DFT results

r2SCAN+rVV10 run on MnPSe3 (R-3) finished: bulk over shear modulus = 1.64, longitudinal sound speed = 3.42 km/s, transverse sound speed = 1.98 km/s, mean sound speed = 2.20 km/s, Debye temperature = 229 K, minimum lattice thermal conductivity = 0.50 W/(m K)